4H-carborundum, Hᵢ, 4H polytype, charge +1, no free-carrier scattering, 1e20 defects/cm³, averaged over directions / PBEsol (partly with r2SCAN force constants) + T-matrix and Boltzmann transport (remark: the same calculation in r2SCAN missed its lab check on dopants that give free carriers; the defect's scattering is probably a little low; rough, as an atom is too loosely held to be harmonic; rough, as it relaxed to another structure than r2SCAN's; that move may be an artifact of one k-point; rough, as its distortion may be an artifact of one k-point) / reduction of the lattice thermal conductivity at 300 K: 31 % / added thermal resistivity at 300 K: 1.1 m K/kW